Q: What does DFT-r2SCAN give for the Bi3Pd2Sr2(100) surface (C2/m) (15.9 Å slab)?
A: The work function is 3.07 eV.

Q: What does DFT-HSE06 give for the (10-10) surface of La3PdSn3Ge2 (P-62m) (19.8 Å film)?
A: The work function is 2.61 eV.

Task: estimate the DFT (LDA) result for the (110) surface of Ni2AgAl3 (P4/mmm) (10.2 Å film).
Answer: work function 4.69 eV

Q: What does DFT-r2SCAN give for a (10-10) surface slab of InPdTi (~8 Å thick, outermost In replaced by Mg)?
A: The work function is 3.90 eV.

Q: What does DFT-HSE06 give for a (101) surface slab of Ni4Co2Zr (~11 Å thick, indexed on the ordered crystal's axes, outermost Ni replaced by Pd) (remark: doubtful)?
A: The work function is 4.46 eV.

Q: What does AM05 give for the MoSi2-type PdTi2(101) surface (14.7 Å slab)?
A: The work function is 2.68 eV.

Measurements on Al3Zr5 (phase not stated) find a work function of 3 eV (1550 K, approximate).
Task: estimate the DFT-HSE06 result for the Al3Zr5(101) surface (I4/mcm) (9.6 Å slab).
Answer: work function 3.74 eV

Q: What does r2SCAN+SOC give for the Sn2Cu2Pd(11-20) surface (P-6m2) (8.8 Å slab)?
A: The work function is 4.64 eV.

Q: What does DFT-HSE06 give for the AlNbZrC(11-20) surface (P-3m1) (8.0 Å slab)?
A: The work function is 3.11 eV.

Task: estimate the HISS result for the Ni5Pd2Pt2(100) surface (C2/m) (20.8 Å slab).
Answer: work function 4.50 eV

Task: estimate the DFT-PBEsol result for a (100) surface slab of Pd2PtHf (~10 Å thick ({110} of the parent tetragonal lattice), outermost Pd replaced by Ni).
Answer: work function 4.23 eV

Task: estimate the DFT-PBEsol result for a (110) surface slab of Zn2ZrY (~7 Å thick, indexed on the ordered crystal's axes, outermost Y replaced by La).
Answer: work function 3.15 eV

Q: What does DFT-HSE06 give for the InTi4MgN2(11-20) surface (P-6m2) (7.6 Å slab)?
A: The work function is 3.41 eV.

Task: estimate the DFT (LDA) result for a nanosheet of WTaS3Te (Cm) (1-layer slab) (remark: doubtful).
Answer: work function 5.82 eV

Task: estimate the HSEsol result for the Pt2YCa(110) surface (Fm-3m) (4.9 Å slab).
Answer: work function 2.85 eV

Task: estimate the DFT-r2SCAN result for the SnZr2(001) surface (Pnma) (9.1 Å slab).
Answer: work function 3.24 eV

Task: estimate the DFT-HSE06 result for the Zn6AgPd2(10-10) surface (P-62m) (6.4 Å slab).
Answer: work function 4.49 eV

Q: What does DFT-r2SCAN give for the MnMo2V6(001) surface (C2/m) (18.9 Å slab)?
A: The work function is 3.56 eV.

Q: What does DFT-PBEsol give for the (010) surface of Y2Ni2Ga (Immm) (5.3 Å film)?
A: The work function is 3.83 eV.

Q: What does DFT-PBEsol give for the BaAs3(010) surface (P21/c) (11.7 Å slab)?
A: The work function is 3.91 eV.

Q: What does DFT (LDA) give for a nanosheet of manganese disulfide (MnS2) (R-3m) (number of layers: 4)?
A: The work function is 5.87 eV.

Q: What does DFT-r2SCAN give for the Ti2BN(100) surface (Cmcm) (7.8 Å slab)?
A: The work function is 3.72 eV.

Q: What does DFT-PBEsol give for the (311) surface of CrRh3 (Pm-3m) (4.5 Å film)?
A: The work function is 5.02 eV.

Q: What does DFT-PBEsol give for the InZr2N(001) surface (Cmcm) (6.9 Å slab)?
A: The work function is 3.53 eV.